Calculated properties

According to r2SCAN+rVV10 with HSE06 band edges, R-3m Ti8C5(01-12) on P42/mnm GeO2(100) (remark: this method failed a lab check: a barrier's change between two metals on one substrate) has an n-type barrier height of -0.0757 eV and a p-type barrier height of 3.83 eV.
According to r2SCAN+rVV10, the monoclinic Ga$_2$Se$_3$(010)/cubic GaAs(110) interface has a work of separation W$_{sep}$ of 1.20 J/m^2, a smallest cross-interface atomic separation of 2.42 angstrom and an interfacial dipole of -0.304 eV.
At the r2SCAN+rVV10 with HSE06 band edges level, the cubic ZrO$_2$(110)/orthorhombic Sr$_3$GeO(100) heterojunction shows a valence band offset (film relative to the substrate) of -4.53 eV and a conduction band offset (film relative to the substrate) of -0.195 eV.
According to r2SCAN+rVV10 with HSE06 band edges, a fcc Au(100)/tetragonal LaOF(001) Schottky contact (remark: this method failed a lab check: a barrier's change between two metals on one substrate) has an n-type barrier height of 4.19 eV and a p-type barrier height of 2.20 eV.